optB88-vdW//rev-vdW-DF2 predicts that the reaction AlH(CH3)2* → AlH(CH3)* + CH3* on Al-terminated θ-CuAl2(001) precovered with 9.6 Cl per nm² (1.46 nm² cell) (remark: the same calculation in rev-vdW-DF2 missed its lab check on clean surfaces' barriers; the layer has a lower arrangement that the search missed; the barrier may be too high, as the path starts above the reactants' lowest state; the surface itself rearranges; the layer rearranges into a higher form than its reference, and a lower one may exist; may include a further rebuilding of the surface; any barrier to entering the layer is left out) has an energy of the transition state relative to the gas-phase reactant of -0.14 eV.

rev-vdW-DF2 gives Ir(CH2CHCH2)3 on the (211) surface of iridium precovered with 7.7 NH species per nm² (1.82 nm² cell) a net Bader charge on the adsorbate of -0.37 e, a work function change on adsorption of -0.04 eV and a highest harmonic wavenumber of the adsorbate of 3083 cm-1.

r²SCAN+rVV10 gives the etch step (*O)2SiF2 + H2O(g) → (*O)SiF2(OH) + *OH (H2O breaking the Si-O back bond; once the site has reacted with 1 HF) on α-quartz SiO2(10-10) with 7.6 vicinal silanols per nm² (1.31 nm² cell) a highest occupied level of the slab (before the step, relative to vacuum) of -8.29 eV, a lowest unoccupied level of the slab (before the step, relative to vacuum) of -2.08 eV and a change in the cell's outward dipole (at the transition state, from the surface before the step) of -0.11 e Å.

HSE06 predicts that Be on C's site in 4H-SiC (P63mc) (4H polytype, charge +1, spin 3/2, on the quasi-cubic site of C, about C3v symmetry, nucleus: Si with 4 C at 1.87 to 1.89 Å, 4.79 Å from the atom with the most spin, mean of 6 alike) (remark: this charge is never the stable one) has a net spin on the atom (in its Voronoi cell) of 0.013 electrons, a net s spin on the atom (in its PAW sphere) of 0.001 electrons, a net p spin on the atom (in its PAW sphere) of 0.006 electrons and a net d spin on the atom (in its PAW sphere) of 0.004 electrons.

PBEsol gives random substitution of nitrogen by chlorine in cubic tantalum nitride (Fm-3m, No. 225) (12.0 per 100 lattice sites, or 24% of the N sites) (remark: the perfect host distorts too; the lattice partly rebuilt itself on relaxing; a cell changed shape, which a film might not allow; not fully relaxed) a typical distance from Cl to the nearest Cl of 2.93 Å, a typical distance from Cl to the nearest N of 2.87 Å, a typical distance from Cl to the nearest Ta of 2.49 Å, a typical distance from N to the nearest N of 2.87 Å, a typical distance from N to the nearest Ta of 2.09 Å and a typical distance from Ta to the nearest Ta of 2.76 Å.

HISS predicts that Y on Al's site next to a vacancy of O in alpha-Al2O3 (R-3c) (net spin 0 μB at charge +2 and 1 μB at charge +1, in a metastable form at charge +1) (remark: this method missed its lab check) has a transition level above valence band (+2/+1) of 4.40 eV and a transition level below conduction band (+2/+1) of 5.04 eV.

PBEsol on HSE06 geometries predicts that the (Hf_Al–V_Al) defect complex in aluminum nitride (charge +1, spin 3/2, about Cs symmetry, nucleus: Al with 4 N at 1.85 to 1.89 Å, 3.82 Å from the atom with the most spin, mean of 2 alike) (remark: the ground state is unsure) has a quadrupole coupling eQVzz/h of ²⁷Al of -5.59 MHz and a net spin on the atom (in its Voronoi cell) of 0.002 electrons.

optB88-vdW//rev-vdW-DF2 gives CHN(C)CHCHN(ads) → CHCHN(ads) + CHNC(ads) on mixed-terminated (Co/Si) CoSi2(110) (remark: not checked against measurements; the surface itself rearranges) a reaction energy (each species adsorbed separately) of -0.31 eV.

HSE06 gives the (Al_Hf–Lu_Hf) defect complex in monoclinic hafnium oxide (charge -1, spin 1/2, about C1 symmetry, nucleus: Hf with 7 O at 2.07 to 2.21 Å, 3.17 Å from the atom with the most spin) (remark: this charge is never the stable one; the isotropic part lacks core polarization) a principal ¹⁷⁷Hf hyperfine value (smallest in size) of -7.71 MHz, a principal ¹⁷⁷Hf hyperfine value (middle in size) of -8.00 MHz and a principal ¹⁷⁷Hf hyperfine value (largest in size) of -8.92 MHz.

LAK on r²SCAN geometries gives a Ga atom (bonded to 6 O at 1.90 to 2.30 Å) in amorphous gallium zinc oxide with an atomic Ga:Zn ratio of 1:2 (defect-free, quenched sample 5) (remark: such values missed their lab check; a learned potential made the glass) a quadrupole coupling C_Q of ⁷¹Ga of -17.0 MHz.

ωB97M-V//ωB97X-D3(BJ) gives the gas-phase ion-pair formation e⁻ + W(CO)4(py) → W(CO)3(py)⁻ + CO⁺ + e⁻ (py: pyridine) (remark: not checked against measurements) a thermochemical threshold energy at 0 K of 14.24 eV.

RPBE on rescaled rev-vdW-DF2 geometries predicts that Sc substituting for one Si atom at a depth of 0.5 Å in Si/Ti-terminated C54-TiSi2(131) (axes a < b < c, Sc relaxes off the site) (remark: the same calculation in rev-vdW-DF2 missed its lab check on pure metals; a host atom moved far off its site) has a substitution energy (Sc taken from solid Sc, Si returned to solid Si) of -0.28 eV and a segregation energy (from the like site 4.6 Å deep, negative if this site is favored) of -1.37 eV.

ωB97X-D3(BJ) gives the gas-phase reaction Rh(hfac)(CO) + Si2H6 → Rh(SiH3)2(hfac)(CO) (hfac: hexafluoroacetylacetonate) (remark: the bond is only partly broken in the product) a reaction entropy at 298 K and 1 bar of -172.0 J/(mol K) and a zero-point contribution to the reaction enthalpy of 8.5 kJ/mol.

HSE06 band edges on the r²SCAN+rVV10 line-up gives a shorted capacitor of polar (Pca21) Hf0.5Zr0.5O2 (001) on Ti-ended TiN(111) and under Ir(111) (8 cation planes thick, ordered alloy, rock-salt TiN and fcc Ir strained to fit the film, abrupt single-domain model, polarization counted from cubic fluorite, polarized away from the top interface) (remark: this method missed its lab check; the top electrode is strained by up to 6.9%; the film became distorted at an interface) an electron barrier (interface that the polarization points away from) of 2.53 eV, an electron barrier (interface that the polarization points toward) of 0.90 eV, a hole barrier (interface that the polarization points away from) of 3.19 eV and a hole barrier (interface that the polarization points toward) of 4.81 eV.

RPBE predicts that an O vacancy near the interface of SiO2 on strain-relaxed Si0.25Ge0.75(001) (1.4 Å into the amorphous SiO2 from interface 1, total charge 0, reaction: Si-Si + H2 → Si-H + H-Si) (remark: one path at one site in one model; the products have a lower arrangement; not checked against measurements) has an energy of the final state relative to the neutral site alone and H2 in the gas of 1.06 eV.

r2SCAN gives an In atom (bonded to 6 O; 2.56 Å from the defect) at interstitial H (charge +1; as a hydroxyl; nearest metals Ga at 2.5 Å, In at 2.6 Å, Ga at 2.6 Å, In at 2.7 Å and In at 2.8 Å) in amorphous In-Ga-Zn oxide (In:Ga:Zn = 3:2:1) (remark: such values missed their lab check, which had only other elements; a learned potential made the glass) a quadrupole coupling C_Q of ¹¹⁵In of -108 MHz and a field-gradient asymmetry η of 0.78.